DFT results

freestanding (-111)-oriented monoclinic HfO2 (P21/c) thin film with a thickness of 3 cation layers, in-plane lattice relaxed, with areas as cut, bare by r²SCAN+rVV10 (remark: not checked against measurements; the k-mesh can miss a band edge) => average bulk-based EA of the two surfaces 2.71 eV
substrate-free Hf0.5Zr0.5O2 film with a thickness of 4 cation layers, cut parallel to the (100) plane of the polar Pca21 crystal, polar axis c, Hf and Zr in alternate planes, with 2 H2O taken up on each face per 26 Å² cell by HSE06 on r²SCAN+rVV10 geometries (remark: not checked against measurements; sensitive to the arrangement of H; the k-mesh can miss a band edge) => electron affinity from the bulk CBM at the positive polar surface 1.19 eV, electron affinity from the bulk CBM at the negative polar surface 1.49 eV
vacuum-separated ZrO2 (100) slab containing 8 cation planes and constructed from the tetragonal structure (space group P42/nmc), indexed on a 3.6 × 3.6 × 5.2 Å cell, with 3 NH3 taken up on each face per 37 Å² cell by r²SCAN+rVV10 (remark: not checked against measurements; some molecules are loosely bound and turn easily; sensitive to the arrangement of H; the k-mesh can miss a band edge) => average bulk-based EA of the two surfaces 0.99 eV